Computed values

1. YNiCu (Pmma): r2SCAN longest Y–neighbour distance in the first coordination sphere 3.131 angstrom
2. Mg3Y2Co2 (No. 12), biaxial ε∥ = +3%, (010) plane: r2SCAN longest Y–neighbour distance in the first coordination sphere 3.818 angstrom, strain along the (010) plane normal -3.435 %
3. Y3Ir (No. 63): r2SCAN longest Y–neighbour distance in the first coordination sphere 2.907 angstrom
4. SmYCo (No. 71), biaxial ε∥ = +0.5%, (100) plane: PBEsol (remark: doubtful) longest Y–neighbour distance in the first coordination sphere 2.754 angstrom, strain along the (100) plane normal -0.309 %
5. BaSrY2O5 (No. 2), biaxial ε∥ = +0.75%, (001) plane: r2SCAN longest Y–neighbour distance in the first coordination sphere 2.451 angstrom, strain along the (001) plane normal -0.730 %
6. monoclinic Y2O3 (C2/m), +4.5% biaxial strain in the (010) plane: r2SCAN longest Y–neighbour distance in the first coordination sphere 2.897 angstrom, strain along the (010) plane normal -2.939 %
7. YScTaNbO8 (No. 3), +1% [100] uniaxial strain: r2SCAN longest Y–neighbour distance in the first coordination sphere 2.367 angstrom, average strain perpendicular to the loading direction -0.522 %
8. Y5Nb2O12 (C2/m), +1% biaxial strain in the (001) plane: r2SCAN longest Y–neighbour distance in the first coordination sphere 2.445 angstrom, strain along the (001) plane normal -0.818 %